Formula  Symmetry  Case  Theory  Remark  Result
amorphous In-Ga-Zn oxide (In:Ga:Zn = 2:1:3)  -  O atom (neighbours Zn at 2.10 Å (which has 5 O), In at 2.20 Å (5 O), In at 2.27 Å (5 O), In at 2.33 Å (6 O); 2.66 Å from the defect) at an O vacancy (charge +2; the missing O was bonded to 2 In and 2 Zn; nearest metals Zn at 2.5 Å, Zn at 2.5 Å, In at 2.5 Å, In at 3.0 Å and Zn at 3.1 Å)  r²SCAN  not checked against measurements; a learned potential made the glass; without the cell's charged background, about 0.2 eV higher per unit of positive charge; with the core hole its sign may differ  initial-state ΔBE(O 1s) vs. the O mean in the defect-free film 0.35 eV; O 1s binding energy shift in the initial-state approximation, relative to the same atom without the defect 0.60 eV
bare (111)-oriented iridium surface  -  B atom (in C2H6B; bonded to 2 C, and to 3 Ir of the surface) of reacted BMe3 (split into C2H6B (on Ir) and CH3 (on Ir)), adsorbate coverage of 0.98 per nm²  RPBE ΔSCF on r2SCAN+rVV10 geometries  not checked against measurements; other products may be lower  core-level B 1s binding-energy shift (relative to B bonded to 3 C in gaseous BMe3, after adding the adsorbate-free surface's work function) -2.07 eV
InGaZnO4 in a low-density amorphous state at 5.24 g/cm³  -  Ga atom (with a share of the trapped electrons; neighbours O at 1.84, 1.87 and 1.99 Å; nearest metal Ga at 2.57 Å; 1.45 Å from the defect) at an O vacancy (charge 0; the missing O was bonded to 2 Ga and 1 Zn; nearest metals Ga at 1.4 Å, Ga at 1.6 Å, Zn at 2.2 Å, Ga at 3.3 Å and In at 3.3 Å)  LAK ΔSCF on r2SCAN geometries  not checked against measurements; a learned potential made the glass  ΔBE(Ga 2p) relative to the Ga mean in the defect-free film -0.22 eV
reaction Mo(PhEt)2* → Mo(PhEt)* + PhEt* on Mo(110) precovered with 4.6 H per nm²  -  1.75 nm² cell, PhEt: ethylbenzene  optB88-vdW//rev-vdW-DF2  the same calculation in rev-vdW-DF2 missed its lab check on clean surfaces' barriers; the path may rise further; only an estimate, as no saddle converged  reaction barrier measured from the adsorbed reactant 1.13 eV
polar orthorhombic Hf0.5Zr0.5O2 (space group Pca2₁)  -  (001) thin film, in-plane biaxial strain -1%, one Hf16Zr16O64 quasirandom supercell, homogeneous ferroelectric switching with the path passing through the tetragonal polymorph  GGA-PBEsol  not checked against measurements  energy barrier for polarization reversal 61.3 meV per formula unit; P_s = ΔP/2 along the c axis 57.6 μC/cm²
O-terminated TiN(111) with 1 ML O on the sites of the next N layer and H on 1/3 of the O atoms  -  HfCl4 adsorbed on a full inhibitor layer of trimethoxy(propyl)silane (bound by Si(nPr)(OMe)3 + H* → SiC5H13O2* + CH4O; 1.8 per nm²), simulation cell cross-section 1.62 nm²  transition-state theory on r2SCAN+rVV10  not checked against measurements; with estimated vibrations  Arrhenius activation energy E_a,des for desorption of the intact molecule, T = 250 °C 0.50 eV; log10 of the prefactor of molecular desorption in s⁻¹ at 250 °C 16.5; log10 of the molecular desorption rate constant in s⁻¹ at 150 °C 10.5; log10 of the molecular desorption rate constant in s⁻¹ at 250 °C 11.6; log10 of the molecular desorption rate constant in s⁻¹ at 350 °C 12.4
the reaction AlH(CH3)2Cl* → Al(CH3)2Cl* + H* on Al-terminated θ-CuAl2(001)  -  -  harmonic transition-state theory on RPBE//rev-vdW-DF2  -  log10 of the backward rate constant in site⁻¹ s⁻¹ at 300 °C and unit coverages 10.5
Hf0.5Zr0.5O2:(Gd,Nb) in the polar Pca2₁ phase, on 12.5% and 12.5% of cation sites respectively  -  0 GPa, Hf12Zr12Gd4Nb4O64 quasirandom supercell, single configuration, single domain, 1-axis on the long axis, 3-axis on the polarization vector as defined from cubic fluorite  r²SCAN  not checked against measurements  elastic tensor component C11 278 GPa; elastic tensor component C22 359 GPa; elastic tensor component C33 351 GPa; elastic tensor component C23 113 GPa; elastic tensor component C13 76 GPa; elastic tensor component C12 102 GPa
Ti-substituted Pca2₁ HfO2, 6.25% of cation sites  -  polar-phase (111) in-plane lattice, ε_∥ = -3%, this phase in its lowest-energy epitaxial orientation, single quasirandom Hf30Ti2O64 supercell  r2SCAN+rVV10  -  crystal volume per cation-sublattice site 31.64 Å3; σ_∥ (mean in-plane stress, tensile positive) -14.1 GPa
amorphous 1:2:1 indium-gallium-zinc oxide  -  In atom (with a share of the trapped electrons; neighbours O at 2.07, 2.15 and 2.27 Å; nearest metal Ga at 2.70 Å; 2.58 Å from the defect) at interstitial H (charge -1; as a hydroxyl; nearest metals In at 2.6 Å, Ga at 2.6 Å, In at 2.6 Å, Ga at 2.9 Å and Ga at 3.3 Å)  HSE06 on r2SCAN geometries  such values missed their lab check, which had only other elements; a learned potential made the glass; metals trap two of the electrons, and in HSE06 such forms are almost never as stable as charge +1; includes a lasting rearrangement of the glass  quadrupole coupling constant C_Q of ¹¹⁵In -478 MHz; electric-field-gradient (EFG) asymmetry η 0.48
gas-phase reaction Al(C2H5)Br2 → Al(CH2)Br2 + CH3  -  -  a collision-limit estimate on PBE0-D3(BJ) with Lindemann falloff  not checked against measurements  upper bound on the rate constant as log10(k/s⁻¹), 300 °C, 100 Pa N2 -12.7
the fourth transition state in the aqueous cleavage of the Si-N bond of Si(CH3)(NH2)2-NHSiH3 (a cluster model of SiCN) by water  -  3 further explicit waters, in pure water, associative path; at this point: Si-N breaks  ωB97M-V/SMD//B3LYP-D4  -  Si(central)–N(leaving) Wiberg index 0.19; IAO partial charge of the central Si 1.68 e; intrinsic atomic orbital (IAO) charge of the departing nitrogen -0.98 e
Zr on N's site in free-standing monolayer ZrNCl (β)  -  -  r2SCAN+rVV10  depends on the cell's size; the same atoms are lower as another defect; not checked against measurements  formation energy when neutral (from hcp Zr and N2 gas) 8.11 eV
clean (110) surface of NiAl  -  intact adsorbed MeSH, adsorbate coverage of 1.08 per nm²  r2SCAN on r2SCAN+rVV10 geometries  -  work function after adsorption 3.91 eV
Ti substituting for one Al atom at a depth of 2.2 Å in Al/Rh-terminated RhAl(110)  -  -  r2SCAN+rVV10 on rescaled rev-vdW-DF2 geometries  the same calculation in rev-vdW-DF2 missed its lab check on pure metals  reaction energy ΔE for host + Ti(s) → Ti-substituted host + Al(s) 0.12 eV; segregation energy E_seg with respect to the same type of site at a depth of 4.3 Å (negative if this site is favoured) -0.25 eV
the gas-phase dissociative ionization e⁻ + AlPhCl2 → AlCl2 + Ph⁺ + 2 e⁻  -  -  CCSD(T)//ωB97X-D3(BJ)  not checked against measurements  thermodynamic threshold energy at 0 K 12.32 eV
Hf(NEtMe)4 adsorbed on bare Ru(0001)  -  coverage 0.63 per nm², intact  r2SCAN+rVV10  -  net QTAIM charge of the adsorbate 0.09 e; adsorbate-induced work function change -1.69 eV
amorphous Ga-Zn-O with Ga:Zn = 5:1  -  O atom (bonded to 3 Ga; 3.10 Å from the defect) at an O vacancy holding one H (charge -1; as H on metal; the missing O was bonded to 3 Ga; nearest metals Ga at 1.5 Å, Ga at 1.7 Å, Ga at 2.1 Å, Ga at 3.2 Å and Ga at 3.4 Å)  r²SCAN  such values missed their lab check; a learned potential made the glass; metals trap two of the electrons, and in HSE06 such forms are almost never as stable as charge +1  C_Q(¹⁷O) 5.95 MHz; electric-field-gradient (EFG) asymmetry η 0.71
AuAl2  Fm-3m  Au on Al's site  RPBE + defect scattering theory  not checked against measurements; spin-orbit coupling would change it  specific residual resistivity (dilute limit) 4.50 μΩ cm per at.%
SiHCl2 on the (111) surface of nickel  -  -  optB88-vdW//rev-vdW-DF2  the same calculation in rev-vdW-DF2 missed its lab check; some starts fell apart, so it may be short-lived  ΔE_form with HCl, SiH4 and H2 gases as the energy reference -2.95 eV
H-terminated Si(110) (one H per surface Si atom)  -  etch step (*Si)(*SiH)2SiH + CF2(g) → (*SiH)2SiH-CF2-*Si (CF2 inserting into the Si-Si back bond), supercell cross-section 1.25 nm²  r2SCAN+rVV10  -  barrier ZPE correction (referenced to the adsorbed initial state) 0.04 eV; zero-point correction to the barrier measured from the separated reactants 0.05 eV; zero-point energy correction to the adsorption energy prior to reaction 0.01 eV; ΔZPE_rxn (separated reactants → product) 0.10 eV
atomic B adsorbed on Si-terminated C54-TiSi2(111)  -  -  rev-vdW-DF2  the surface itself rearranges  net atoms-in-molecules (AIM) charge of the adsorbate -2.04 e; adsorbate-induced work function change, one adsorbate per 1.36 nm² 0.09 eV; upper end of the adsorbate's harmonic vibrational spectrum 756 1/cm
gas-phase dissociative electron attachment e⁻ + GeH3(OSiMe3) → GeH2(OSiMe3) + H⁻  -  -  B2GP-PLYP-D3(BJ)//ωB97X-D3(BJ)  not checked against measurements  thermodynamic threshold energy at 0 K 2.95 eV
the gas-phase reaction Zr(NHiPr)(NMe2)3 → Zr(NMe2)3 + NHiPr  -  -  PBE0-D3(BJ)  -  Zr-L bond length in the reactant (L = leaving ligand, bound through N) 2.057 Å; total Wiberg-Mayer bond order to the leaving ligand 0.99; relaxed force constant (1/compliance constant) of the scissile bond 267 N/m; net Bader charge on the leaving group in the reactant -0.60 e; electronic bond dissociation energy without fragment relaxation 419 kJ mol⁻¹
surface step MoF5* + H* ⟶ MoF4* + HF* on tetragonal MoSi2(112) terminated by Si  -  -  r2SCAN+rVV10//rev-vdW-DF2  the same calculation in rev-vdW-DF2 missed its lab check; only an estimate, as no saddle converged; further bonds break past the saddle  transition-state energy relative to the separately adsorbed reactants 1.99 eV
gas-phase reaction VCl4 → VCl3 + Cl  -  -  a collision-limit estimate on PBE0-D3(BJ)  not checked against measurements  log10 of an upper bound on the high-pressure rate constant in s⁻¹ at 200 °C -15.1; log10 of an upper bound on the high-pressure rate constant in s⁻¹ at 300 °C -9.5; log10 of an upper bound on the high-pressure rate constant in s⁻¹ at 400 °C -5.5
W_Ti in a-TiN  -  site-averaged  RPBE on r2SCAN geometries  not checked against measurements; a learned potential made the glass; the electronic state varies in some hops; sites were chosen for an easy hop of the host's atom  energy barrier for hopping into an adjacent Ti vacancy 1.87 eV; relative activation energy for vacancy hopping vs Ti (barrier difference less binding) 0.55 eV
hexagonal YNiP  #194  r2SCAN-relaxed structure  HSE06  -  ⟨v_F⟩ 5.32 ×10⁵ m/s
amorphous Si3N4 surface with 4.3 NH2 nm⁻² and 4.3 NH nm⁻²  -  reaction Ru(tmm)(CO)3 → Ru(tmm)(CO)2* + CO (Ru(tmm)(CO)3 = tricarbonyl(trimethylenemethane)ruthenium) at a full inhibitor layer of trichloro(propyl)silane (bound by Si(nPr)Cl3 + H* → SiC3H7Cl2* + HCl; 2.6 per nm²), less one molecule per cell,, simulation cell cross-section 1.16 nm²  r2SCAN+rVV10  an unconfirmed saddle; one patch of a glass that a learned potential made; the slab has a lower form  reacting Ru···N separation at the transition state 3.55 Å; reacting Ru···C separation at the transition state 3.31 Å
gas-phase addition reaction of VOCl3 with NH3 giving V(NH2)(OH)Cl3  -  -  PW6B95-D3(BJ)//ωB97X-D3(BJ)  not checked against measurements  enthalpy barrier at 298 K with respect to the free reactants on the singlet potential energy surface 163.7 kJ mol⁻¹
Pt (111), bare  -  MoO2Br2 adsorbed, A = 1.07 nm², P = 10 Pa  transition-state theory on rev-vdW-DF2//r2SCAN+rVV10  this method missed its lab check on desorption; its electronic state is in doubt; the adsorbed molecule has a nearly broken bond  log10(θ) at adsorption-desorption equilibrium for the intact molecule, 250 °C, reactions ignored -0.1
wurtzite-structure ZnO with 66.7% of its cation sites occupied by Mg  -  film orientation (0001), 0% biaxial strain, Mg32Zn16O48 simulation cell, one quasi-random structure  r2SCAN+rVV10  not checked against measurements  k_t² 20.4 %